DFT results

Formula; Space group; System; Theory; Remark; Formation enthalpy [eV]
K2Li3Br5; C2/m, #12; neutral V_Br (site 2 of 3), 30-atom cell, chemical potentials of the pure elements; DFT-r2SCAN; doubtful: it includes the strain energy of another functional's geometry; 4.6
Mo4SSe3Te4; P1, #1; neutral S_Mo (next to 2 S, 2 Se and 2 Te), 24-atom cell, chemical potentials of the pure elements; DFT (LDA); doubtful: it includes the strain energy of another functional's geometry; 3.7
InAlPSb; R3m; neutral In-on-Al antisite (next to 3 P and 1 Sb), 32-atom cell, from the pure elements; DFT-HSE06; -; 0.1
Hf2GeSb; R3m, #160; neutral V_Ge, 28-atom cell, chemical potentials of the pure elements; BEEF-vdW; doubtful: it includes the strain energy of another functional's geometry; 2.6
MgCd3STe3; R3m, #160; neutral V_Mg, 32-atom cell, chemical potentials of the pure elements; DFT (LDA); doubtful: it includes the strain energy of another functional's geometry; 3.7
AuNiBi2; P-3m1, #164; neutral V_Bi, 36-atom cell, chemical potentials of the pure elements; PET-OMat-S (machine-learned potential); -; 1.4
WMoPtAl9; P312, #149; neutral V_Al (site 3 of 4), 36-atom cell, chemical potentials of the pure elements; SevenNet-l3i5 (machine-learned potential); -; 1.4
Ba2LaCu5S6; C2/m; neutral Xe interstitial, 42-atom cell, from the pure elements; DFT-r2SCAN; doubtful: it includes the strain energy of another functional's geometry; 6.0